Calculations on the reaction Ru(tmm)(CO)3 → Ru(tmm)(CO)2* + CO (Ru(tmm)(CO)3 = tricarbonyl(trimethylenemethane)ruthenium) at a full inhibitor layer of butanethiol (bound by BuSH + OH* → C4H9S* + H2O; 5.7 per nm²), less one molecule per cell, on wurtzite-type CoO(0001) surface with a bridging OH coverage of 5.7 nm⁻² (model of the native oxide of Co) (1.40 nm² supercell, gas pressure 10 Pa) with transition-state theory on rev-vdW-DF2//r2SCAN+rVV10 (remark: not checked against measurements; a higher saddle may lie on the way; other bonds change too; this method nearly closes the oxide's gap; with estimated vibrations) yield a log10 of the site-normalized net reaction rate in s⁻¹ at 150 °C, with competing channels neglected of -38.3, a log10 of the site-normalized net reaction rate in s⁻¹ at 250 °C, with competing channels neglected of -31.1 and a log10 of the site-normalized net reaction rate in s⁻¹ at 350 °C, with competing channels neglected of -26.2.
Calculations on the reaction Hf(NMe2)4 → Hf(NMe2)3* + NMe2* (Hf(NMe2)4 = tetrakis(dimethylamido)hafnium) at a full inhibitor layer of butylsilane (bound by SiH3(nBu) → SiC4H10* + H2; 6.3 per nm²) on clean Ru(0001) (1.57 nm² supercell, gas pressure 10 Pa) with transition-state theory on optB88-vdW//r2SCAN+rVV10 (remark: not checked against measurements; a surface atom is drawn up, over an unknown barrier; from a constrained structure, not a true saddle; its electronic state is in doubt; the final products' energy is unknown; the inhibitors move aside, over an unknown barrier; the reference layer relaxed to a lower form; with estimated vibrations) yield a log10 of the site-normalized net reaction rate in s⁻¹ at 150 °C, with competing channels neglected of -80.0, a log10 of the site-normalized net reaction rate in s⁻¹ at 250 °C, with competing channels neglected of -66.0 and a log10 of the site-normalized net reaction rate in s⁻¹ at 350 °C, with competing channels neglected of -56.5.
With optB88-vdW//r2SCAN+rVV10, we obtain for the reaction O-H* + HfCl4 → O-HfCl3* + HCl at a full inhibitor layer of butanethiol (bound by BuSH + OH* → C4H9S* + H2O; 3.8 per nm²) on m-HfO2(-111) with surface hydroxyls present as bridging OH (2.3 nm⁻²) and terminal OH (2.3 nm⁻²) (surface cell area 1.31 nm²) (remark: not checked against measurements; other bonds change too) a reaction energy between isolated reactants and isolated products of -0.18 eV.
Calculations on the reaction Mo(PhEt)2 → C16H19Mo* + H* (by C-H scission; Mo(PhEt)2 = bis(ethylbenzene)molybdenum) at a full inhibitor layer of aniline (bound by aniline → C6H6N* + ½ H2; 2.7 per nm²), less one molecule per cell, on clean W(110) (surface cell area 1.48 nm²) with r2SCAN+rVV10 (remark: not checked against measurements; crowded by its periodic images) yield a reaction barrier from the adsorbed state of 0.25 eV.